Computed values

CsPdCl3 [Ibam], (110) surface, 8.3 Å film
functional: r2SCAN
surface energy: 0.18 J/m2

Ga7Al3 [C2/m, monoclinic], (100) face, t_film = 22.2 Å
functional: SOGGA
WF: 4.11 eV

YbAl2Ge2 [P-3m1, trigonal], neutral native Al interstitial (Al_i), supercell of 30 atoms
functional: r2SCAN
greatest distance moved by any host atom: 0.134 angstrom

Ru2CoNi2Al5 [P4mm, tetragonal], (110) face, t_film = 4.2 Å
functional: r2SCAN
average distance from each atom to its closest neighbor: 2.442 angstrom
slab thickness d between the centres of the outermost atoms: 2.135 angstrom
minimum atomic pair distance r_min: 2.395 angstrom

RbBr2Cl [Cm], (010) surface, 5.1 Å film
functional: r2SCAN
remark: doubtful: it includes the strain energy of another functional's geometry
surface energy: 0.09 J/m2

Co6BGe2 [P-62m, hexagonal], substitutional Ga impurity at the Ge site (Ga_Ge), sublattice concentration 1/6
functional: HSE06
remark: doubtful: it includes the strain energy of another functional's geometry
ΔE_sub: -0.96 eV

Ta2Pd3 [I4/mmm, tetragonal], (110) face, t_film = 4.0 Å
functional: HSE06
WF: 4.20 eV

BeZn3SeTe3 [Cm, monoclinic]
functional: HISS
direction-averaged hole mass m_h (harmonic mean): 0.333 m_e
Hill shear modulus: 30.46 GPa
E_VRH: 77.58 GPa
ν_H: 0.273
aggregate compressional wave velocity V_P: 4.236 km s⁻¹
transverse acoustic velocity v_T in polycrystalline form: 2.365 km s⁻¹

Sc4InGaN2 [P-6m2, hexagonal], neutral In-site vacancy (V_In), relative to the pure elements, supercell of 32 atoms
functional: r2SCAN
remark: doubtful
ΔE_f: 2.18 eV

Hf6ZrC3N4 [C2/m, monoclinic], neutral C-site vacancy (V_C) (site 2 of 2), supercell of 42 atoms
functional: r2SCAN
mean outward displacement of first-shell atoms from the defect site: 0.099 angstrom
greatest distance moved by any host atom: 0.100 angstrom

CsPbI3 [Cmcm, orthorhombic], (110) face, t_film = 9.0 Å
functional: PET-OMat-S (machine-learned potential)
surface energy: 0.10 J/m2

HgZn4S5 [I-4, tetragonal], neutral H interstitial (H_i), relative to the pure elements, supercell of 30 atoms
functional: SevenNet-l3i5 (machine-learned potential)
ΔE_f: 0.79 eV

wolframite-type ScNbO4 [P2/c], Er substituting for Sc, 1 in 4
functional: r2SCAN
ΔE_sub: -0.66 eV

NbW4AlN6 [P3m1]
functional: PET-OMat-S (machine-learned potential)
bulk modulus K: 261 GPa

Ba2Ti13O22 [Cmce], C substituting for O (site 5 of 7), 1 in 44
functional: r2SCAN+D3(BJ)-ATM
ΔE_sub: 4.92 eV

Ba3Mg6Cu2AgIn3 [Fmm2, orthorhombic]
functional: PET-OMAD-S (machine-learned potential)
remark: doubtful: it relaxed to a cell whose proportions differ from the given one's by over 8%
ΔE_f: -0.18 eV/atom